Calculations on TiTa2Nb3N6 [Cm] (+2.25% shear strain between [001] and [010]) with PBEsol yield a DOS within ~0.4 eV of EF of 0.356 states/eV per atom, a strain energy of 2.811 meV per atom and a τ of 3.875 GPa. With revPBE, we obtain for tetragonal Al12 Cr1 Mo1 Ti2 [No. 123] (+2.25% [100] uniaxial strain) a DOS within ~0.4 eV of EF of 0.389 states/eV per atom, a spin polarisation near the Fermi level of -4.78 % and a maximum spin magnetic moment on a single atom of 2.033 μB. With PBE, we obtain for trigonal Hf1 N6 V2 Zr3 [No. 164] (remark: doubtful) a DOS within ~0.4 eV of EF of 0.650 states/eV per atom. With RPBE, we obtain for monoclinic S5 Se3 Ta2 W2 [No. 8] ((100) biaxial strain, ε = +3%) a DOS within ~0.4 eV of EF of 0.391 states/eV per atom. Calculations on tetragonal O2 Sn1 Zn1 [No. 99] (pressure: 1.5 GPa) with r²SCAN+D3(BJ) yield a DOS within ~0.4 eV of EF of 0.144 states/eV per atom. With PBEsol, we obtain for CrNbN2 [P4/mmm] (spins alternating (001) planes) a DOS within ~0.4 eV of EF of 0.531 states/eV per atom, a maximum spin magnetic moment on a single atom of 2.246 μB and an energy referenced to the state obtained from a ferromagnetic (FM) initial guess of 81.91 meV per Cr atom. With AM05, we obtain for tetragonal Mn1 Pd2 Sb1 [No. 123] (NM calculation) (remark: doubtful) a DOS within ~0.4 eV of EF of 1.505 states/eV per atom. With PBEsol, we obtain for monoclinic Hf2 Mo3 N8 Ti3 [No. 6] a DOS within ~0.4 eV of EF of 0.367 states/eV per atom. Calculations on monoclinic Nb2 S7 Sr3 [No. 12] with r2SCAN yield a DOS within ~0.4 eV of EF of 0.248 states/eV per atom. Calculations on AuCuSn2 [P-3m1] with PBE yield a DOS within ~0.4 eV of EF of 0.327 states/eV per atom. Calculations on orthorhombic Fe9 Ge1 Pt2 [No. 65] (uniaxial ε_[100] = -1.5%, ε⊥ = 0) with PBE yield a DOS within ~0.4 eV of EF of 0.970 states/eV per atom, a spin polarisation near the Fermi level of -35.33 %, a maximum spin magnetic moment on a single atom of 2.617 μB, a strain energy of 2.604 meV per atom and a σ (uniaxial, tension positive) of -4.638 GPa. With revTPSS, we obtain for hexagonal As1 Mo1 [No. 194] a DOS within ~0.4 eV of EF of 0.517 states/eV per atom. With PBEsol, we obtain for Pu2C3-type Y2C3 ((001) biaxial strain, ε = +1.5%) a DOS within ~0.4 eV of EF of 0.361 states/eV per atom, a strain energy of 5.005 meV per atom and an average in-plane normal stress (+ tensile, − compressive) of 4.241 GPa. With PBE, we obtain for thiospinel CuTi2S4 (+2% biaxial strain parallel to (001), zero out-of-plane strain) (remark: doubtful) a DOS within ~0.4 eV of EF of 0.500 states/eV per atom. With WC, we obtain for L10 MnPd [P4/mmm] a DOS within ~0.4 eV of EF of 0.481 states/eV per atom and a maximum spin magnetic moment on a single atom of 3.811 μB. Experimentally, MnPd (CuAuI type, P4/mmm) has an ordered moment of 4.4 μB (for Mn, 298 K, neutron diffraction). With vdW-DF2, we obtain for orthorhombic Cd2 Mg2 Ni1 Zn1 [No. 22] (+2% [100] uniaxial strain) a DOS within ~0.4 eV of EF of 0.339 states/eV per atom, a strain energy of 1.335 meV per atom and a σ (uniaxial, tension positive) of 1.183 GPa. Calculations on HfTiTaN3 [P3m1] with LDA yield a DOS within ~0.4 eV of EF of 0.376 states/eV per atom. With r2SCAN, we obtain for monoclinic Nb1 Se8 Ta2 W1 [No. 10] a DOS within ~0.4 eV of EF of 0.595 states/eV per atom. Calculations on orthorhombic Nb1 Se8 W3 [No. 25] ((010) biaxial strain, ε = -1%) with LDA (remark: doubtful) yield a DOS within ~0.4 eV of EF of 0.270 states/eV per atom. With r2SCAN, we obtain for orthorhombic Hf1 N6 Ti2 Zr3 [No. 38] a DOS within ~0.4 eV of EF of 0.355 states/eV per atom. With r2SCAN, we obtain for monoclinic Nb1 Se8 Ta1 V2 [No. 12] a DOS within ~0.4 eV of EF of 0.726 states/eV per atom. Calculations on orthorhombic Cu1 Mg2 [No. 70] (-1% [010] uniaxial strain) with LDA yield a DOS within ~0.4 eV of EF of 0.301 states/eV per atom. Calculations on monoclinic As2 Cl2 Nb1 V1 [No. 10] ((010) biaxial strain, ε = +1%) with r2SCAN (remark: doubtful: the average over energy may be far from the value at the Fermi level itself, and can even change the other way) yield a DOS within ~0.4 eV of EF of 0.335 states/eV per atom. With LDA, we obtain for orthorhombic Ag2 Ge1 O3 [No. 36] (remark: doubtful) a DOS within ~0.4 eV of EF of 0.072 states/eV per atom. With PBE, we obtain for tetragonal Ag2 Al1 Li1 [No. 123] (P4/mmm atomic arrangement with 33% mixed pairs) (remark: doubtful) a DOS within ~0.4 eV of EF of 0.292 states/eV per atom and a total-energy difference E − E(ordered Fm-3m) of 76.69 meV per atom. With rSCAN, we obtain for monoclinic Ga4 In2 N3 Sb3 [No. 8] (remark: doubtful) a DOS within ~0.4 eV of EF of 0.237 states/eV per atom. With PBEsol, we obtain for hexagonal Co2 Li1 [No. 194] (ferromagnetic) a DOS within ~0.4 eV of EF of 1.008 states/eV per atom, a spin polarisation near the Fermi level of -56.47 % and a maximum spin magnetic moment on a single atom of 1.574 μB. Calculations on Zr6AlSiC4 [P-6m2] (on the lattice of Ti6AlSiC4) with PBEsol yield a DOS within ~0.4 eV of EF of 0.340 states/eV per atom. With PBEsol, we obtain for trigonal Ga3 In2 P9 Sc3 Y1 [No. 157] a DOS within ~0.4 eV of EF of 0.296 states/eV per atom. With PBE, we obtain for monoclinic Hf1 Nb1 O8 V2 [No. 12] (remark: doubtful) a DOS within ~0.4 eV of EF of 0.499 states/eV per atom and a spin polarisation near the Fermi level of 98.41 %. Calculations on hexagonal N3 Nb1 Ta2 [No. 194] with PBEsol yield a DOS within ~0.4 eV of EF of 0.268 states/eV per atom. With PBEsol, we obtain for monoclinic C1 N7 Nb8 [No. 12] (-0.5% [100] uniaxial strain) a DOS within ~0.4 eV of EF of 0.271 states/eV per atom, a strain energy of 0.468 meV per atom and a σ (uniaxial, tension positive) of -2.500 GPa.